First-principles data

AM05 predicts that the (11-20) rhombohedral NiCo2Fe2 surface (R3m) (7.4 Å thin film) has a D(E) averaged from about 0.2 eV below to about 0.2 eV above EF of 1.114 states/eV per atom, a spin polarisation in the vicinity of the Fermi level of -72.97 % and a largest atomic spin magnetic moment of 3.078 Bohr magnetons.
LDA predicts that the (101) tetragonal Ti2Ge surface (I4/mcm) (15.6 Å thin film) has a D(E) averaged from about 0.2 eV below to about 0.2 eV above EF of 0.768 states/eV per atom.
r²SCAN+SOC gives orthorhombic PdNb3 (Cmmm) a D(E) averaged from about 0.2 eV below to about 0.2 eV above EF of 0.828 states/eV per atom and a mean Fermi velocity ⟨vF⟩ of 4.721 10⁵ m/s.
r²SCAN+rVV10 predicts that orthorhombic PdSr3Ba2 (Immm) has a D(E) averaged from about 0.2 eV below to about 0.2 eV above EF of 0.884 states/eV per atom.